Calculated properties

With Stillinger-Weber (force field), we obtain for Cd3Hg5Te10Zn2 (P1) a shear modulus (Hill average) of 17.03 GPa, a Young's modulus (Hill average) of 45.30 GPa, a highest zone-centre vibration of the computed cell of 255.6 cm⁻¹ and an energy of mixing from Cd4ZnTe5 and Hg4ZnTe5 in the Cm structure of -0.025 meV/atom.
With DFT-PBEsol, we obtain for a 2D slab of HfPtSSeTe2 (remark: doubtful) a density of states within about 0.4 eV of the Fermi level of 0.252 states/eV per atom.
Calculations on a (11-20) slab of GaHgO4Sc (R3m) (8.3 Å thin film) with SevenNet-0 (machine-learned potential) yield a surface energy of 0.55 J/m².
With revTPSS, we obtain for a neutral Al monovacancy (VAl) (site 2 of 4) in Al2InN3 (Cm) (36-atom simulation cell) a net spin moment of the cell of 3 μB and a largest spin moment on one atom of 0.457 μB.
Calculations on a (11-20) slab of GeSn (P6_3mc) (H-terminated 4.3 Å slab) with PW91 yield a computed band gap of 2.40 eV.
Calculations on a 2D slab of Hf2S4Se3TeZr2 with DFT-PBEsol yield a formation energy of -1.39 eV per atom.
Calculations on a (11-20) slab of Co2NiSi6 (P-3m1) (3.8 Å thin film) with DFT (LDA) yield a density of states within about 0.2 eV of the Fermi level of 0.481 states/eV per atom.
With DFT-r2SCAN, we obtain for a (010) slab of CNTi2 (Pmmn) (6.4 Å thin film) a work function of 3.33 eV.
Calculations on neutral In on the Sb site (InSb) in Al2As3In2Sb (R3m) (32-atom cell, chemical potentials of the pure elements) with DFT-PBE (remark: doubtful: it includes the strain energy of another functional's geometry) yield a formation energy of 0.68 eV.
Calculations on a (110) slab of zinc-blende GeSi (F-43m) (H-terminated 4.0 Å slab) with DFT-PBE yield an ionization potential of 5.04 eV.
With DFT-r2SCAN, we obtain for a (110) slab of AIS (Pna2_1) (10.6 Å thin film) an electron affinity of 4.91 eV.
Experiment gives CdSe (P63mc) a band gap of 1.74 eV (α, 298 K). Calculations on wurtzite CdSe (P63mc) with HSE06@PBE yield a computed smallest direct gap of 1.455 eV.